DFT results

Calculations on the (11-20) surface plane of NiPd3Co2 [P3m1] (film 3.9 angstroms in thickness) with PET-OMat-S (machine-learned potential) yield a surface energy γ of 1.8 J/m².
Calculations on the Mo_Hf× defect in MoZr3Hf2N6 [P31m] (36-atom host supercell, chemical potentials taken from the elemental phases) with LAK (remark: doubtful: it includes the strain energy of another functional's geometry) yield an E_form of 3.4 eV.
Calculations on the (111) surface plane of L12 Al3Ti (film 6.8 angstroms in thickness) with r2SCAN+rVV10 yield an electron work function of 4.6 eV.
With HSE06, we obtain for Au4Pt5 [I4/mmm] (remark: doubtful: it includes the strain energy of another functional's geometry) a heat of formation of 0.0 eV atom⁻¹.
With HSE12s+SOC, we obtain for a neutral Ta vacancy in Ta2Mo2C3 [P-1] (28-atom cell) a D(E) averaged from about 0.4 eV below to about 0.4 eV above E_F of 0.293 states/eV per atom.
With HSE06, we obtain for Na3Ba3PBi2 [P-62m] an atomic volume of 34 A^3/atom.
With r2SCAN+D3(BJ)-ATM, we obtain for the Ca_Cu defect in chalcopyrite InCuS2 [I-42d] (sublattice concentration 1/8) a substitution energy of -1.8 eV.
With rev-vdW-DF2, we obtain for the (100) surface of SrAu3Si2 [C2/m] (21.9 Å film) an electron work function of 3.9 eV.